Compound  Case  Theory  Remark  E_min for He ions to deliver the threshold recoil [eV]  E_min for Ne ions to deliver the threshold recoil [eV]  E_min for Ar ions to deliver the threshold recoil [eV]  E_min for Kr ions to deliver the threshold recoil [eV]  E_min for Xe ions to deliver the threshold recoil [eV]  Lowest primary electron energy able to impart the threshold recoil [keV]
aminated monoclinic HfO2(001), with 3.8 bridging NH2 and 3.8 bridging OH per nm², then modified (added HF: 5.7 per nm²)  recoil ejection of F from the surface, F recoil perpendicular to and away from the surface, site 2.32 Å below the outermost atom, 1 F–Hf surface bond, cell area 1.06 nm², 0 K  r2SCAN molecular dynamics  not checked against measurements; the fragment may still share charge with the slab where its flight was stopped; from the kinematics of one elastic head-on hit from behind, so not a sputtering threshold  14.6  8.40  9.61  13.9  19.0  68.2
bare NiSi(010), in the setting Pnma, whose b is the shortest axis  recoil ejection of Ni from the surface, θ = 0° kick along the outward normal to Ni, anchored by 3 Ni-Ni and 4 Ni-Si bonds, 0.03 Å below the highest atom, 1.13 nm² cell, 0 K  r2SCAN molecular dynamics  not checked against measurements; from the kinematics of one elastic head-on hit from behind, so not a sputtering threshold  31.1  9.77  7.72  7.68  8.71  171
hydrogen-terminated silicon (100)-(2×1) with singly capped dimer atoms, modified by adding 1.7 × 10¹⁴ cm⁻² of HCl  recoil ejection of H from the surface, H recoil perpendicular to and away from the surface, site 0.56 Å below the outermost atom, 1 H–Si surface bond, cell area 1.18 nm², 0 K  r2SCAN molecular dynamics  this method missed its lab check on differences between elements' cohesive energies; from the kinematics of one elastic head-on hit from behind, so not a sputtering threshold  5.61  19.9  37.5  76.7  119  1.65
bare β-Si3N4(10-10) after 2 N → 3 O substitution at 3.0 nm⁻²  recoil ejection of Si from the surface, kick along the outward normal to Si, 2 Si-N and 2 Si-O bonds to the surface, 0.88 Å below the highest atom, 1.32 nm² cell at 0 K  r2SCAN molecular dynamics  not checked against measurements; it probably has to squeeze past another atom; from the kinematics of one elastic head-on hit from behind, so not a sputtering threshold  47.8  21.4  21.5  27.7  35.9  220
initially bare W(110), then modified (added F: 7.1 per nm²)  recoil ejection of W from the surface, kick along the outward normal to the W atom, which has 10 W-W and 2 W-F bonds to the surface and lies 1.55 Å below the highest atom, 0.85 nm² cell at 0 K  r2SCAN molecular dynamics  this method missed its lab check on differences between elements' cohesive energies; the free atom's calculated spin isn't the real one's; it probably has to squeeze past another atom; from the kinematics of one elastic head-on hit from behind, so not a sputtering threshold  140  32.7  19.9  13.6  12.0  612
rearranged form of fluorinated β-Ga2O3(010), with terminal F and bridging F  recoil ejection of F from the surface, kick 25° from the outward normal at a random open azimuth to the outermost F, which has 1 F-Ga bond to the surface, 1.37 nm² cell at 0 K  r2SCAN molecular dynamics  not checked against measurements; from the kinematics of one elastic head-on hit from behind, so not a sputtering threshold  10.3  5.92  6.77  9.81  13.4  48.9
clean wurtzite ZnO(10-10) surface  recoil ejection of O from the surface, kick 25° from the outward normal at a random open azimuth to the outermost O, which has 3 O-Zn bonds to the surface, 1.34 nm² cell at 0 K  r2SCAN molecular dynamics  not checked against measurements; a weaker kick sends it skimming sideways, and might free it in the end; from the kinematics of one elastic head-on hit from behind, so not a sputtering threshold  12.0  7.78  9.40  14.3  19.8  53.2